DFT results

When tetragonal Mg₃MnAu₁₂ in P4/mmm is calculated with DFT (r2SCAN), the mean Bader charge (Mg) is 1.65 e, the mean Bader charge (Mn) is 1.08 e and the mean Bader charge (Au) is -0.50 e.
We ran DFT (r2SCAN) on orthorhombic La₁₂Ag₅In in Immm and found that its mean Bader charge (La) is 0.76 e, its mean Bader charge (Ag) is -1.43 e and its mean Bader charge (In) is -1.92 e.
We ran DFT (r2SCAN) on monoclinic Hf₂V₄Ga₃N₃ in C2/c and found that its mean Bader charge (Hf) is 1.73 e, its mean Bader charge (V) is 1.14 e, its mean Bader charge (Ga) is -0.85 e and its mean Bader charge (N) is -1.82 e.
When Ca3Fe2N4 in Imm2 is calculated with DFT (r2SCAN), the mean Bader charge (Ca) is 1.49 e, the mean Bader charge (Fe) is 0.81 e and the mean Bader charge (N) is -1.52 e.
When trigonal CuMgF₆ in P312 is calculated with DFT (r2SCAN), the mean Bader charge (Cu) is 1.87 e, the mean Bader charge (Mg) is 1.81 e and the mean Bader charge (F) is -0.61 e.
We ran r²SCAN+rVV10 on orthorhombic CsRb₂TlBi₂ in Ibam and found that its mean Bader charge (Cs) is 0.65 e, its mean Bader charge (Rb) is 0.73 e, its mean Bader charge (Tl) is -0.02 e and its mean Bader charge (Bi) is -1.05 e.
When tetragonal Bi₂ZnMnO₆ in P4mm is calculated with r²SCAN+U, the mean Bader charge (Bi) is 1.95 e, the mean Bader charge (Zn) is 1.36 e, the mean Bader charge (Mn) is 1.94 e and the mean Bader charge (O) is -1.20 e.
When PbHg3Br8 in C2/m is calculated with r²SCAN+rVV10, the mean Bader charge (Pb) is 1.19 e, the mean Bader charge (Hg) is 0.74 e and the mean Bader charge (Br) is -0.43 e.